Au3AgIn5 in No. 119
functional: DFT (PBEsol)
volume: 22.6 Å³ per atom

Ru2Ir3Ag3 in Pmm2
functional: DFT (PBEsol)
volume: 14.7 Å³ per atom